DFT results

crystal  symmetry  system  method  remark  total reaction energy per atom removed [eV]
GaF3 bulk phase  R-3c  etch reaction GaF3(s) + H2(g) → GaHF2(g) + HF(g)  r²SCAN+rVV10  -  3.24
ScF3 bulk phase  Pm-3m  etch reaction ScF3(s) + DME(g) → ScF3(DME)(g) (DME = 1,2-dimethoxyethane)  RPBE//r²SCAN+rVV10  only r2SCAN+rVV10 has a lab check's verdict  1.27
fluorinated (-111) surface of monoclinic HfO2 with 18.3 F atoms per nm²  -  reaction Hf* + 4 F* + H2(g) → Hf vacancy + HfHF3(g) + HF(g) at a top Hf atom (originally bonded to 6 F; already out on the surface, 6.3 Å from its lattice site), for a reconstructed variant of the surface, lateral cell area 1.31 nm²  HSE06-D3(BJ)//r²SCAN+rVV10  r2SCAN+rVV10 missed its lab check on which materials etch; the surface has many rebuilt forms, and lower ones may exist; the surface is metastable, as it has a lower form  4.42
fluorinated α-Al2O3(0001) with 10.2×10¹⁴ F/cm²  -  reaction Al* + 3 F* + iPrOH(g) → Al vacancy + AlF2(OiPr)(g) + HF(g) at a top Al atom (originally bonded to 3 F and 3 O), for a reconstructed variant of the surface, lateral cell area 1.37 nm²  HSE06-D3(BJ)//r²SCAN+rVV10  r2SCAN+rVV10 missed its lab check on which materials etch; the surface has many rebuilt forms, and lower ones may exist  4.99
α-AlF3(01-12), six-coordinated site  -  reaction Al* + 3 F* + 2 Al(CH3)3(g) → Al vacancy + 3 AlF(CH3)2(g) at a top Al atom (originally bonded to 6 F), in-plane supercell area: 1.92 nm2  RPBE//r²SCAN+rVV10  r2SCAN+rVV10 missed its lab check on which materials etch  2.75
LaCl3 (10-10) surface  -  reaction La* + 3 Cl* + CH3OH(g) → La vacancy + LaCl2(OCH3)(g) + HCl(g) at a top La atom (originally bonded to 8 Cl), in-plane supercell area: 1.96 nm2  rev-vdW-DF2//r²SCAN+rVV10  r2SCAN+rVV10 missed its lab check on which materials etch  4.85